At the r2SCANh level, Ga11 Ge6 O30 Sc1 (P1) (remark: doubtful: it includes the strain energy of another functional's geometry) shows a mixing enthalpy with respect to C2/c Sc2GeO5 and C2/c Ga2GeO5 of 8.077 meV per atom.